Simulation summary

Q: What does HSE12s give for trigonal Ag-Cu compound Ag5Cu (11-20) [P-3m1, no. 164] (t_film = 8.5 Å) (remark: doubtful)?
A: The electronic density of states near the Fermi level (within about 0.2 eV) is 0.176 states/eV per atom.

Task: estimate the DFT (LDA) result for monoclinic Mn-Co compound Mn3Co2 (110) [C2/m, no. 12] (t_film = 8.8 Å) (remark: doubtful).
Answer: electronic density of states near the Fermi level (within about 0.2 eV) 1.657 states/eV per atom

Q: What does DFT-PBEsol give for the (110) surface of Hf2TaRu [P4/mmm] (11.3 Å film)?
A: The electronic density of states near the Fermi level (within about 0.2 eV) is 0.941 states/eV per atom.

Task: estimate the mBEEF result for orthorhombic Mg-Au-Sn compound Mg8Au3Sn2 (010) [Cmmm, no. 65] (t_film = 20.5 Å).
Answer: electronic density of states near the Fermi level (within about 0.2 eV) 0.424 states/eV per atom

Task: estimate the hybrid DFT (HSE06) result for the (100) surface of ScRu4Sn3 [I4/mmm] (4.5 Å film).
Answer: electronic density of states near the Fermi level (within about 0.2 eV) 0.646 states/eV per atom

Task: estimate the DFT-PBEsol result for the (100) facet of orthorhombic iron boride (Fe5B2) [Cmmm, no. 65] (t_film = 7.2 Å).
Answer: electronic density of states near the Fermi level (within about 0.2 eV) 0.792 states/eV per atom, spin polarisation in the vicinity of the Fermi level -32.60 % and largest atomic spin magnetic moment 2.848 μB

Q: What does DFT-PBEsol give for La3Pt4Ge2 [C2/m]?
A: The electronic density of states near the Fermi level (within about 0.2 eV) is 0.668 states/eV per atom, the GH is 25.51 GPa, the Young's modulus E in the Hill approximation is 70.77 GPa, the polycrystalline Poisson's ratio ν (Hill average) is 0.387, the isotropic aggregate VP is 3.511 km s⁻¹ and the speed of sound (shear waves, polycrystal) is 1.508 km s⁻¹.

Q: What does DFT (r2SCAN) give for a slab cut parallel to the (111) plane of manganese antimonide (Mn3Sb) (≈9 Å thick, Mn → Rh substitution at the outermost Mn sites)?
A: The electronic density of states near the Fermi level (within about 0.2 eV) is 0.810 states/eV per atom, the spin polarisation in the vicinity of the Fermi level is 37.00 % and the largest atomic spin magnetic moment is 3.181 μB.

Q: What does hybrid DFT (HSE06) give for the (100) surface of Ag3Te [I4/mmm] (10.7 Å film)?
A: The electronic density of states near the Fermi level (within about 0.2 eV) is 0.119 states/eV per atom.

Q: What does DFT (LDA) give for tetragonal Ba-Zn compound Ba2Zn (110) [I4/mmm, no. 139] (t_film = 11.5 Å)?
A: The electronic density of states near the Fermi level (within about 0.2 eV) is 0.949 states/eV per atom.

Q: What does TASK give for the (100) surface of Sc2Co2Si [C2/c] (12.7 Å film)?
A: The electronic density of states near the Fermi level (within about 0.2 eV) is 0.807 states/eV per atom.

Q: What does SOGGA give for the (110) surface of ZnAl [P4/mmm] (6.0 Å film)?
A: The electronic density of states near the Fermi level (within about 0.2 eV) is 0.448 states/eV per atom.